Relaxed structures from a DFT study of these cases:
- (cyclopentadienyl)tris(dimethylamido)hafnium adsorbed on hydroxylated wurtzite ZnO(0001), with 5.6 bridging OH per nm²
- the reaction O-H* + HfCp(NMe2)3 → O-Hf(C5H5)(NMe2)2* + HNMe2 (HfCp(NMe2)3 = (cyclopentadienyl)tris(dimethylamido)hafnium) on hydroxylated wurtzite ZnO(0001), with 5.6 bridging OH per nm²
- the reaction HfCp(NMe2)3 → Hf(C5H5)(NMe2)2* + NMe2* (HfCp(NMe2)3 = (cyclopentadienyl)tris(dimethylamido)hafnium) on hydroxylated wurtzite ZnO(0001), with 5.6 bridging OH per nm²

They can include metastable forms and reference structures, such as a clean host or a free molecule. Learned potentials proposed many of the starting structures, and made any amorphous part.

A slab (C11H35HfN3O54Zn48), relaxed in r2SCAN+rVV10 with the first 54 atoms held:
152
Lattice="11.174 0 0 -5.587 9.677 0 0 0 35" pbc="T T F"
H 0.863 1.576 6
H 6.45 1.576 6
H 0.863 4.802 6
H 6.45 4.802 6
H 0.863 8.027 6
H 6.45 8.027 6
O 0.86 1.577 6.964
O 6.447 1.577 6.964
O 3.672 3.197 6.997
O 9.259 3.197 6.997
O 0.86 4.803 6.964
O 6.447 4.803 6.964
O -1.915 6.423 6.997
O 3.672 6.423 6.997
O 0.86 8.028 6.964
O 6.447 8.029 6.964
O -1.915 9.648 6.997
O 3.672 9.648 6.997
Zn 4.475 1.585 7.592
Zn 10.062 1.585 7.592
Zn 1.898 3.19 7.626
Zn 7.486 3.19 7.626
Zn -1.112 4.81 7.592
Zn 4.475 4.81 7.592
Zn -3.688 6.416 7.626
Zn 1.898 6.416 7.626
Zn -1.112 8.036 7.592
Zn 4.475 8.036 7.592
Zn -3.688 9.642 7.626
Zn 1.898 9.642 7.626
O 4.606 1.587 9.586
O 10.193 1.587 9.586
O 1.752 3.179 9.559
O 7.339 3.179 9.559
O -0.981 4.812 9.586
O 4.606 4.812 9.586
O 1.752 6.405 9.559
O 7.339 6.405 9.559
O -0.981 8.038 9.586
O 4.606 8.038 9.586
O -3.836 9.63 9.559
O 1.752 9.63 9.559
Zn 3.638 3.2 10.166
Zn 9.225 3.2 10.166
Zn -1.949 6.425 10.166
Zn 3.638 6.425 10.166
Zn -1.949 9.651 10.166
Zn 3.638 9.651 10.166
Zn 0.864 1.565 10.272
Zn 6.451 1.565 10.272
Zn 0.864 4.791 10.272
Zn 6.451 4.79 10.272
Zn 0.864 8.016 10.272
Zn 6.451 8.016 10.272
O 3.612 0.007 12.12
O 3.619 3.152 12.123
O 9.163 3.212 12.144
O -1.997 6.441 12.129
O 3.591 6.399 12.129
O 3.585 9.629 12.141
O 0.823 1.582 12.2
O 6.505 1.577 12.238
O 0.863 4.783 12.23
O 6.493 4.821 12.238
O 0.902 8.001 12.234
O 6.45 8.032 12.228
Zn 10.103 1.585 12.73
Zn -1.051 4.822 12.717
Zn 4.567 4.782 12.665
Zn 4.538 8.017 12.718
Zn -1.024 8.057 12.664
Zn 4.61 1.576 12.776
Zn 1.796 3.151 12.875
Zn 1.793 6.374 12.929
Zn 7.382 6.446 12.942
Zn -3.805 9.675 12.856
Zn 7.364 3.198 12.983
Zn 1.78 9.628 12.964
O 4.56 4.728 14.579
O -1.027 8.122 14.579
O 4.705 1.559 14.715
O 10.004 1.591 14.66
O -1.088 4.896 14.659
O 4.505 7.954 14.662
O 1.776 0.066 14.807
O 1.822 3.093 14.834
O 7.343 3.282 15.012
O 1.798 6.27 14.964
O 7.39 6.55 14.98
O 1.772 9.534 14.974
Zn 3.651 0.015 15.31
Zn 3.703 3.134 15.325
Zn 9.268 3.254 15.39
Zn 0.729 4.636 15.406
Zn 6.309 4.928 15.447
Zn 3.727 6.312 15.37
Zn -1.849 6.538 15.38
Zn 0.74 7.899 15.413
Zn 6.321 8.187 15.409
Zn 3.695 9.6 15.376
Zn 0.632 1.589 15.59
Zn 6.411 1.562 15.698
O -0.275 3.292 16.621
O 5.335 9.563 16.638
O 5.073 5.88 16.826
O -0.489 7.021 16.83
H 2.461 1.609 17.143
O 4.556 3.148 17.104
O -1.442 9.633 17.2
H -1.08 8.737 17.335
H 4.607 4.084 17.365
H 8.315 0.043 17.573
H 11.035 0.047 17.586
H -0.091 3.237 17.575
H -0.24 6.469 17.578
H 5.297 6.452 17.566
N 6.676 1.406 17.701
H 8.568 2.393 17.713
H 7.149 3.462 17.802
H 1.127 8.968 17.822
C 7.336 0.153 18.077
C 7.552 2.502 18.131
C 2.157 1.794 18.171
H 2.147 4.032 18.304
Hf 4.562 1.554 18.61
C 1.793 3.082 18.686
H -3.977 9.419 18.895
C 1.514 0.815 19.002
H 5.795 4.527 19.025
H 7.535 0.111 19.153
H 7.663 2.533 19.223
H -1.967 8.265 19.19
C 0.987 2.887 19.801
H -0.481 7.633 19.934
N 4.874 0.063 20.026
C 0.821 1.489 20
C 5.24 4.372 19.951
H 4.418 5.109 19.978
C -1.27 8.404 20.016
N 4.747 3.019 20.061
H 0.616 3.662 20.46
H 0.297 1.031 20.828
H 5.916 4.624 20.783
H -1.815 8.192 20.949
H 0.967 9.108 21.147
C 5.754 0.19 21.171
H 6.219 1.176 21.198
C 4.078 2.869 21.343
H 3.639 1.876 21.441
H 3.261 3.599 21.443
H 5.214 0.042 22.119
H 4.771 3.031 22.183

A slab (C11H35HfN3O54Zn48), relaxed in r2SCAN+rVV10 with the first 54 atoms held:
152
Lattice="11.174 0 0 -5.587 9.677 0 0 0 35" pbc="T T F"
H 0.863 1.576 6
H 6.45 1.576 6
H 0.863 4.802 6
H 6.45 4.802 6
H 0.863 8.027 6
H 6.45 8.027 6
O 0.86 1.577 6.964
O 6.447 1.577 6.964
O 3.672 3.197 6.997
O 9.259 3.197 6.997
O 0.86 4.803 6.964
O 6.447 4.803 6.964
O -1.915 6.423 6.997
O 3.672 6.423 6.997
O 0.86 8.028 6.964
O 6.447 8.029 6.964
O -1.915 9.648 6.997
O 3.672 9.648 6.997
Zn 4.475 1.585 7.592
Zn 10.062 1.585 7.592
Zn 1.898 3.19 7.626
Zn 7.486 3.19 7.626
Zn -1.112 4.81 7.592
Zn 4.475 4.81 7.592
Zn -3.688 6.416 7.626
Zn 1.898 6.416 7.626
Zn -1.112 8.036 7.592
Zn 4.475 8.036 7.592
Zn -3.688 9.642 7.626
Zn 1.898 9.642 7.626
O 4.606 1.587 9.586
O 10.193 1.587 9.586
O 1.752 3.179 9.559
O 7.339 3.179 9.559
O -0.981 4.812 9.586
O 4.606 4.812 9.586
O 1.752 6.405 9.559
O 7.339 6.405 9.559
O -0.981 8.038 9.586
O 4.606 8.038 9.586
O -3.836 9.63 9.559
O 1.752 9.63 9.559
Zn 3.638 3.2 10.166
Zn 9.225 3.2 10.166
Zn -1.949 6.425 10.166
Zn 3.638 6.425 10.166
Zn -1.949 9.651 10.166
Zn 3.638 9.651 10.166
Zn 0.864 1.565 10.272
Zn 6.451 1.565 10.272
Zn 0.864 4.791 10.272
Zn 6.451 4.79 10.272
Zn 0.864 8.016 10.272
Zn 6.451 8.016 10.272
O 9.206 0.008 12.123
O 3.584 3.206 12.141
O 9.199 3.153 12.12
O -1.997 6.396 12.128
O 3.591 6.438 12.128
O -2.011 9.625 12.144
O 0.918 1.572 12.238
O 6.41 1.568 12.2
O 0.902 4.825 12.234
O 6.45 4.794 12.229
O 0.864 8.043 12.23
O 6.493 8.006 12.238
Zn 4.516 1.575 12.73
Zn -1.024 4.78 12.665
Zn 4.536 4.819 12.715
Zn -1.051 8.015 12.717
Zn 4.566 8.055 12.663
Zn 10.197 1.584 12.777
Zn 7.371 3.151 12.857
Zn 7.382 6.381 12.94
Zn 1.792 6.452 12.929
Zn 1.796 9.675 12.875
Zn 1.779 3.199 12.965
Zn -3.81 9.629 12.983
O -1.028 4.712 14.58
O 4.56 8.105 14.578
O -0.881 1.598 14.715
O 4.419 1.565 14.66
O 4.501 4.878 14.66
O -1.088 7.936 14.659
O 7.41 0.06 14.835
O 7.366 3.089 14.811
O 1.77 3.296 14.975
O 7.389 6.281 14.978
O 1.796 6.56 14.964
O -3.83 9.548 15.012
Zn 9.292 0.022 15.324
Zn 9.241 3.141 15.313
Zn 3.693 3.232 15.376
Zn 6.315 4.645 15.399
Zn 0.739 4.931 15.414
Zn -1.85 6.295 15.381
Zn 3.725 6.522 15.368
Zn 6.309 7.902 15.445
Zn 0.73 8.195 15.406
Zn -1.905 9.58 15.389
Zn 6.221 1.566 15.591
Zn 0.825 1.589 15.701
O 5.334 3.27 16.637
O -0.274 9.54 16.621
O -0.49 5.811 16.831
O 5.071 6.953 16.825
O 10.155 0.005 17.099
H 8.058 1.559 17.133
O -1.41 3.192 17.198
H -1.063 4.093 17.339
H 4.619 8.745 17.358
H 2.734 3.113 17.575
H 5.445 3.109 17.586
H -0.24 6.365 17.578
H 5.297 6.376 17.561
H -0.09 9.593 17.575
H 2.996 0.765 17.718
N 1.1 1.745 17.704
H 1.132 3.86 17.824
H -4.007 9.367 17.806
C 1.979 0.652 18.135
C 1.756 3 18.079
C 7.755 1.36 18.158
H 2.172 8.798 18.272
Hf 10.16 1.593 18.61
C 7.403 0.065 18.665
H 7.196 3.402 18.9
C 7.109 2.328 19.001
H 5.808 8.298 19.017
H 2.089 0.622 19.227
H 1.955 3.043 19.155
H -1.967 4.552 19.194
C 6.6 0.245 19.785
H -0.479 5.189 19.928
C 5.253 8.45 19.944
C 6.425 1.641 19.996
N -0.706 3.082 20.029
C -1.266 4.417 20.018
H 4.432 7.712 19.97
N 10.346 0.125 20.058
H 0.651 9.139 20.438
H 5.902 2.088 20.83
H 5.93 8.197 20.775
H -1.807 4.631 20.952
H 0.973 3.718 21.149
H 0.643 1.973 21.2
C 0.175 2.958 21.174
C 9.679 0.271 21.342
H 9.241 1.264 21.444
H 3.275 9.218 21.44
H -0.365 3.105 22.122
H 10.373 0.105 22.18

A slab (C11H35HfN3O54Zn48), relaxed in r2SCAN+rVV10 with the first 54 atoms held:
152
Lattice="11.174 0 0 -5.587 9.677 0 0 0 35" pbc="T T F"
H 0.863 1.576 6
H 6.45 1.576 6
H 0.863 4.802 6
H 6.45 4.802 6
H 0.863 8.027 6
H 6.45 8.027 6
O 0.86 1.577 6.964
O 6.447 1.577 6.964
O 3.672 3.197 6.997
O 9.259 3.197 6.997
O 0.86 4.803 6.964
O 6.447 4.803 6.964
O -1.915 6.423 6.997
O 3.672 6.423 6.997
O 0.86 8.028 6.964
O 6.447 8.029 6.964
O -1.915 9.648 6.997
O 3.672 9.648 6.997
Zn 4.475 1.585 7.592
Zn 10.062 1.585 7.592
Zn 1.898 3.19 7.626
Zn 7.486 3.19 7.626
Zn -1.112 4.81 7.592
Zn 4.475 4.81 7.592
Zn -3.688 6.416 7.626
Zn 1.898 6.416 7.626
Zn -1.112 8.036 7.592
Zn 4.475 8.036 7.592
Zn -3.688 9.642 7.626
Zn 1.898 9.642 7.626
O 4.606 1.587 9.586
O 10.193 1.587 9.586
O 1.752 3.179 9.559
O 7.339 3.179 9.559
O -0.981 4.812 9.586
O 4.606 4.812 9.586
O 1.752 6.405 9.559
O 7.339 6.405 9.559
O -0.981 8.038 9.586
O 4.606 8.038 9.586
O -3.836 9.63 9.559
O 1.752 9.63 9.559
Zn 3.638 3.2 10.166
Zn 9.225 3.2 10.166
Zn -1.949 6.425 10.166
Zn 3.638 6.425 10.166
Zn -1.949 9.651 10.166
Zn 3.638 9.651 10.166
Zn 0.864 1.565 10.272
Zn 6.451 1.565 10.272
Zn 0.864 4.791 10.272
Zn 6.451 4.79 10.272
Zn 0.864 8.016 10.272
Zn 6.451 8.016 10.272
O 9.177 0.011 12.128
O 3.593 3.221 12.137
O 9.209 3.16 12.124
O -1.988 6.377 12.137
O 3.615 6.447 12.125
O -2.019 9.636 12.137
O 0.906 1.571 12.231
O 6.425 1.554 12.208
O 0.882 4.83 12.236
O 6.462 4.782 12.234
O 0.869 8.042 12.214
O 6.485 8.004 12.242
Zn 4.526 1.582 12.702
Zn -1.028 4.766 12.732
Zn 4.549 4.831 12.718
Zn -1.042 8.02 12.677
Zn 4.557 8.079 12.686
Zn 10.182 1.576 12.778
Zn 7.389 3.137 12.863
Zn 1.777 3.2 12.93
Zn 7.385 6.382 12.926
Zn 1.806 6.456 12.903
Zn 1.779 9.648 12.934
Zn -3.819 9.633 12.973
O 4.431 1.599 14.635
O -1.106 7.967 14.6
O 4.554 8.178 14.602
O -0.894 1.586 14.71
O -1.036 4.679 14.677
O 4.541 4.908 14.671
O 7.388 3.066 14.821
O 1.783 3.303 14.918
O 1.859 6.542 14.894
O 1.751 9.668 14.902
O 7.394 6.291 14.977
O -3.843 9.572 15.004
Zn 3.704 3.262 15.329
Zn -1.841 6.33 15.341
Zn -1.912 9.6 15.321
Zn 9.231 0.069 15.391
Zn 9.26 3.099 15.436
Zn 6.356 4.633 15.37
Zn 0.781 4.957 15.381
Zn 3.756 6.564 15.36
Zn 6.314 7.922 15.428
Zn 6.217 1.545 15.546
Zn 0.659 8.066 15.551
Zn 0.8 1.618 15.669
O 5.382 3.252 16.645
O -0.227 6.342 16.642
O -0.356 9.57 16.632
O 5.091 7.046 16.845
O 9.839 0.068 17.25
H 3.178 1.452 17.331
O 9.506 2.759 17.328
H 2.365 3.599 17.296
H 4.504 8.82 17.408
H 5.379 6.44 17.534
N 1.117 1.895 17.636
H 5.361 3.242 17.607
H -0.313 6.195 17.591
H -0.431 9.565 17.59
H 2.155 0.049 17.705
H 0.648 3.953 17.67
H 7.423 0.493 17.821
H 8.65 2.804 17.817
C 2.313 1.107 17.929
C 1.486 3.287 17.895
H 6.13 1.35 18.7
C 7.125 0.879 18.799
H -1.819 4.461 18.794
Hf 10.223 1.437 18.927
H 1.755 3.447 18.945
H 2.626 1.191 18.979
H -4.605 8.514 18.985
H 3.969 7.926 19.235
N 8.093 1.816 19.302
H -0.333 5.264 19.357
H 6.978 -0.001 19.463
C -1.125 4.533 19.627
C 5.881 8.978 19.674
C 4.517 8.649 19.82
N -0.549 3.253 19.979
H 6.661 2.906 20.408
C 7.612 2.365 20.55
H -1.652 4.987 20.482
C 0.598 0.317 20.611
H 1.571 0.75 20.78
C 3.975 9.466 20.829
H 1.02 4.341 20.886
H 8.34 3.055 20.976
C 0.321 3.516 21.109
H 2.949 9.461 21.162
C 10.589 0.613 21.327
H 7.405 1.587 21.309
H 0.923 2.657 21.388
H -0.246 3.837 21.999
H -0.698 1.346 22.107

A slab (C11H35HfN3O54Zn48), relaxed in r2SCAN+rVV10 with the first 54 atoms held:
152
Lattice="11.174 0 0 -5.587 9.677 0 0 0 35" pbc="T T F"
H 0.863 1.576 6
H 6.45 1.576 6
H 0.863 4.802 6
H 6.45 4.802 6
H 0.863 8.027 6
H 6.45 8.027 6
O 0.86 1.577 6.964
O 6.447 1.577 6.964
O 3.672 3.197 6.997
O 9.259 3.197 6.997
O 0.86 4.803 6.964
O 6.447 4.803 6.964
O -1.915 6.423 6.997
O 3.672 6.423 6.997
O 0.86 8.028 6.964
O 6.447 8.029 6.964
O -1.915 9.648 6.997
O 3.672 9.648 6.997
Zn 4.475 1.585 7.592
Zn 10.062 1.585 7.592
Zn 1.898 3.19 7.626
Zn 7.486 3.19 7.626
Zn -1.112 4.81 7.592
Zn 4.475 4.81 7.592
Zn -3.688 6.416 7.626
Zn 1.898 6.416 7.626
Zn -1.112 8.036 7.592
Zn 4.475 8.036 7.592
Zn -3.688 9.642 7.626
Zn 1.898 9.642 7.626
O 4.606 1.587 9.586
O 10.193 1.587 9.586
O 1.752 3.179 9.559
O 7.339 3.179 9.559
O -0.981 4.812 9.586
O 4.606 4.812 9.586
O 1.752 6.405 9.559
O 7.339 6.405 9.559
O -0.981 8.038 9.586
O 4.606 8.038 9.586
O -3.836 9.63 9.559
O 1.752 9.63 9.559
Zn 3.638 3.2 10.166
Zn 9.225 3.2 10.166
Zn -1.949 6.425 10.166
Zn 3.638 6.425 10.166
Zn -1.949 9.651 10.166
Zn 3.638 9.651 10.166
Zn 0.864 1.565 10.272
Zn 6.451 1.565 10.272
Zn 0.864 4.791 10.272
Zn 6.451 4.79 10.272
Zn 0.864 8.016 10.272
Zn 6.451 8.016 10.272
O 9.207 0.007 12.133
O 3.608 3.159 12.113
O 9.19 3.165 12.133
O 3.583 6.417 12.119
O -2.002 9.607 12.136
O 0.874 1.561 12.246
O 6.47 1.598 12.217
O 0.881 4.83 12.24
O 6.461 4.79 12.209
O -2.004 6.382 12.163
O 6.462 8.045 12.214
O 0.884 8.066 12.242
Zn 4.567 1.545 12.692
Zn -1.031 4.75 12.722
Zn 4.551 4.792 12.667
Zn -1.03 8.01 12.695
Zn 4.547 8.043 12.673
Zn 10.149 1.597 12.83
Zn 7.407 0.02 12.918
Zn 1.799 3.187 12.868
Zn 7.301 6.416 12.899
Zn 1.793 6.452 12.929
Zn 7.389 3.2 12.968
Zn -3.802 9.628 12.968
O 4.539 1.452 14.616
O 4.484 4.765 14.578
O 4.504 8.014 14.58
O -1.019 4.718 14.686
O -1.035 7.884 14.661
O 10.192 1.626 14.781
O 7.449 0.076 14.914
O 1.852 3.232 14.853
O 7.384 3.24 14.917
O 7.282 6.434 14.904
Zn -2.01 6.289 15.037
O 1.784 6.528 14.964
O -3.773 9.589 14.983
Zn 3.754 3.11 15.29
Zn 3.725 6.395 15.312
Zn 0.825 4.816 15.385
Zn 0.774 8.181 15.403
Zn -1.856 9.534 15.382
Zn 3.768 9.642 15.401
Zn 0.885 1.61 15.484
Zn 6.304 1.631 15.554
Zn 9.292 3.181 15.634
Zn 6.223 4.772 15.573
Zn 6.208 8.015 15.611
O 5.266 3.075 16.651
O 5.217 6.277 16.706
O -0.261 9.426 16.69
O 5.087 9.254 16.893
H 2.934 4.432 17.225
O 0.219 5.144 17.205
O 0.542 2.078 17.341
H 7.63 1.953 17.445
H 0.044 1.265 17.547
H 7.311 4.294 17.491
H -2.469 5.41 17.485
H 5.043 3.06 17.589
N 9.227 3.367 17.636
H 0.743 5.866 17.567
H 5.036 6.062 17.628
H 4.778 8.677 17.599
H -0.331 9.313 17.642
C 8.317 4.48 17.91
H 9.185 1.275 17.989
C 8.532 2.145 18.062
H 2.969 1.957 18.293
C 2.764 4.177 18.263
H -1.089 6.653 18.376
C 2.808 2.88 18.829
Hf 0.232 3.643 18.821
H 8.186 4.647 18.986
H 8.171 2.214 19.092
H 2.35 6.169 19.191
C 2.462 5.097 19.293
C -1.047 6.573 19.463
H 0.949 0.773 19.575
H -0.345 7.349 19.831
N -0.644 5.258 19.895
H -2.039 6.858 19.855
H 10.548 0.097 20.02
N -0.493 2.203 20.155
C 2.514 3.005 20.201
C 0.107 0.89 20.258
C 2.312 4.369 20.488
H 8.868 1.449 20.948
H 2.449 2.197 20.912
H 9.025 3.217 20.958
C 9.576 2.284 21.081
H 0.469 0.68 21.279
C -0.586 5.277 21.344
H 2.068 4.782 21.453
H -0.228 4.331 21.746
H 0.086 6.073 21.71
H -1.576 5.475 21.789
H -1.256 2.229 22.129

A slab (C11H35HfN3O54Zn48), relaxed in r2SCAN+rVV10 with the first 54 atoms held:
152
Lattice="11.174 0 0 -5.587 9.677 0 0 0 35" pbc="T T F"
H 0.863 1.576 6
H 6.45 1.576 6
H 0.863 4.802 6
H 6.45 4.802 6
H 0.863 8.027 6
H 6.45 8.027 6
O 0.86 1.577 6.964
O 6.447 1.577 6.964
O 3.672 3.197 6.997
O 9.259 3.197 6.997
O 0.86 4.803 6.964
O 6.447 4.803 6.964
O -1.915 6.423 6.997
O 3.672 6.423 6.997
O 0.86 8.028 6.964
O 6.447 8.029 6.964
O -1.915 9.648 6.997
O 3.672 9.648 6.997
Zn 4.475 1.585 7.592
Zn 10.062 1.585 7.592
Zn 1.898 3.19 7.626
Zn 7.486 3.19 7.626
Zn -1.112 4.81 7.592
Zn 4.475 4.81 7.592
Zn -3.688 6.416 7.626
Zn 1.898 6.416 7.626
Zn -1.112 8.036 7.592
Zn 4.475 8.036 7.592
Zn -3.688 9.642 7.626
Zn 1.898 9.642 7.626
O 4.606 1.587 9.586
O 10.193 1.587 9.586
O 1.752 3.179 9.559
O 7.339 3.179 9.559
O -0.981 4.812 9.586
O 4.606 4.812 9.586
O 1.752 6.405 9.559
O 7.339 6.405 9.559
O -0.981 8.038 9.586
O 4.606 8.038 9.586
O -3.836 9.63 9.559
O 1.752 9.63 9.559
Zn 3.638 3.2 10.166
Zn 9.225 3.2 10.166
Zn -1.949 6.425 10.166
Zn 3.638 6.425 10.166
Zn -1.949 9.651 10.166
Zn 3.638 9.651 10.166
Zn 0.864 1.565 10.272
Zn 6.451 1.565 10.272
Zn 0.864 4.791 10.272
Zn 6.451 4.79 10.272
Zn 0.864 8.016 10.272
Zn 6.451 8.016 10.272
O 3.596 3.164 12.138
O 9.152 3.205 12.131
O 3.608 6.397 12.122
O -1.969 6.457 12.135
O 3.583 9.636 12.122
O -1.988 9.67 12.14
O 0.855 1.58 12.219
O 6.479 1.581 12.235
O 0.874 4.773 12.217
O 6.487 4.814 12.239
O 0.876 8.003 12.238
O 6.465 8.033 12.217
Zn 10.12 1.587 12.683
Zn -1.038 4.811 12.684
Zn 4.564 4.777 12.683
Zn 4.554 8.028 12.678
Zn -1.031 8.073 12.744
Zn 4.581 1.579 12.773
Zn 1.783 3.17 12.945
Zn 1.797 6.371 12.892
Zn 7.396 6.443 12.913
Zn 1.777 9.633 12.928
Zn -3.811 9.653 12.919
Zn 7.36 3.188 12.974
O 10.022 1.587 14.607
O 4.569 4.743 14.614
O -1.086 4.836 14.606
O 4.514 8.001 14.606
O 4.647 1.578 14.714
O -1.025 8.152 14.702
O 1.78 3.146 14.93
O 1.844 6.291 14.889
O -3.733 6.506 14.92
O 1.774 9.553 14.915
O -3.848 9.666 14.887
O 7.331 3.24 15.013
Zn 3.74 6.365 15.293
Zn -1.825 6.479 15.333
Zn 3.693 9.617 15.316
Zn 3.633 0.054 15.401
Zn 3.68 3.152 15.368
Zn 9.259 3.225 15.352
Zn 6.344 4.917 15.409
Zn 0.79 7.881 15.387
Zn 0.613 1.566 15.525
Zn 6.263 8.064 15.531
Zn 0.66 4.741 15.57
Zn 6.363 1.549 15.666
O -0.354 3.212 16.656
O 5.316 6.337 16.66
O -0.217 6.432 16.651
O 5.292 9.623 16.676
O 4.684 3.27 17.085
O 3.832 0.426 17.336
H 1.942 8.989 17.259
H 1.803 2.403 17.441
H 4.626 4.186 17.379
H 8.635 1.318 17.475
H 10.739 0.006 17.626
N 6.516 1.152 17.636
H -0.371 3.191 17.618
H 5.322 6.399 17.62
H -0.284 6.492 17.609
H 0.18 8.859 17.611
H 2.997 0.135 17.716
H 7.786 2.843 17.771
C 1.102 9.39 17.859
C 7.786 1.781 18.015
H 6.579 4.433 18.087
C 2.064 2.469 18.485
H 2.658 4.603 18.681
Hf 4.583 1.915 18.846
H 1.338 9.163 18.901
H 7.998 1.685 19.087
C 2.518 3.631 19.136
C 6.535 4.488 19.176
H 1.7 0.405 19.266
C 2.059 1.412 19.43
H 6.083 5.466 19.446
H 7.576 4.535 19.544
N 5.802 3.39 19.741
H -2.085 8.889 19.853
H -0.582 8.03 20.208
N 5.153 0.463 20.255
C 2.793 3.298 20.478
C -1.182 8.924 20.464
C 2.518 1.933 20.66
H 6.968 1.289 20.914
H 1.344 9.194 20.932
C 6.327 0.428 21.094
C 5.814 3.552 21.183
H 3.177 3.971 21.227
H 5.378 4.52 21.486
H -1.489 8.798 21.517
H 2.652 1.374 21.573
H 6.841 3.535 21.582
H 5.252 2.763 21.68
H 6.06 0.422 22.165

A slab (H12O54Zn48), relaxed in r2SCAN+rVV10 with the first 54 atoms held:
114
Lattice="11.174 0 0 -5.587 9.677 0 0 0 35" pbc="T T F"
H 0.863 1.576 6
H 6.45 1.576 6
H 0.863 4.802 6
H 6.45 4.801 6
H 0.863 8.027 6
H 6.45 8.027 6
O 0.86 1.577 6.964
O 6.447 1.577 6.964
O 3.672 3.197 6.997
O 9.259 3.197 6.997
O 0.86 4.803 6.964
O 6.447 4.803 6.964
O -1.915 6.423 6.997
O 3.672 6.423 6.997
O 0.86 8.028 6.964
O 6.447 8.029 6.964
O -1.915 9.648 6.997
O 3.672 9.649 6.997
Zn 4.475 1.585 7.592
Zn 10.062 1.585 7.592
Zn 1.898 3.19 7.625
Zn 7.486 3.19 7.625
Zn -1.112 4.81 7.592
Zn 4.475 4.81 7.592
Zn -3.689 6.416 7.625
Zn 1.899 6.416 7.625
Zn -1.112 8.036 7.592
Zn 4.475 8.036 7.592
Zn -3.689 9.642 7.625
Zn 1.898 9.642 7.625
O 4.606 1.587 9.586
O 10.193 1.587 9.586
O 1.751 3.179 9.559
O 7.339 3.179 9.559
O -0.981 4.812 9.586
O 4.606 4.812 9.586
O 1.752 6.405 9.559
O 7.339 6.405 9.559
O -0.981 8.038 9.586
O 4.606 8.038 9.586
O -3.836 9.63 9.559
O 1.751 9.63 9.559
Zn 3.638 3.2 10.166
Zn 9.225 3.2 10.166
Zn -1.949 6.425 10.166
Zn 3.638 6.425 10.166
Zn -1.949 9.651 10.166
Zn 3.638 9.651 10.166
Zn 0.864 1.565 10.272
Zn 6.451 1.565 10.272
Zn 0.864 4.791 10.272
Zn 6.451 4.79 10.272
Zn 0.864 8.016 10.272
Zn 6.451 8.016 10.272
O 3.581 3.189 12.128
O 9.169 3.19 12.126
O -2.006 6.416 12.126
O 3.581 6.416 12.128
O -2.006 9.641 12.127
O 3.58 9.643 12.128
O 0.887 1.576 12.23
O 6.473 1.577 12.231
O 0.889 4.802 12.23
O 6.472 4.803 12.23
O 0.888 8.029 12.23
O 6.472 8.028 12.23
Zn 4.556 1.577 12.677
Zn 10.144 1.578 12.676
Zn -1.029 4.804 12.674
Zn 4.555 4.803 12.677
Zn -1.03 8.029 12.675
Zn 4.555 8.03 12.677
Zn 1.78 3.189 12.96
Zn 7.368 3.192 12.955
Zn 1.779 6.416 12.959
Zn 7.367 6.416 12.955
Zn -3.807 9.64 12.958
Zn 1.779 9.642 12.96
O 4.533 1.563 14.603
O 10.121 1.572 14.602
O -1.052 4.796 14.598
O 4.53 4.792 14.604
O -1.052 8.016 14.6
O 4.531 8.023 14.604
O 1.796 3.191 14.968
O 7.385 3.2 14.962
O 1.795 6.422 14.969
O 7.383 6.42 14.962
O -3.789 9.641 14.966
O 1.796 9.652 14.969
Zn 3.714 3.177 15.307
Zn 9.301 3.186 15.306
Zn -1.874 6.406 15.305
Zn 3.713 6.408 15.305
Zn -1.872 9.626 15.31
Zn 3.713 9.638 15.307
Zn 0.675 1.576 15.568
Zn 6.264 1.584 15.56
Zn 0.672 4.802 15.57
Zn 6.262 4.806 15.563
Zn 0.673 8.031 15.572
Zn 6.262 8.029 15.565
O -0.314 3.181 16.699
O 5.281 3.162 16.695
O -0.313 6.391 16.702
O 5.281 6.399 16.695
O -0.317 9.607 16.7
O 5.277 9.632 16.697
H 5.152 3.124 17.647
H -0.448 3.173 17.65
H 5.152 6.376 17.646
H -0.451 9.563 17.65
H 5.147 9.623 17.649
H -0.439 6.349 17.653
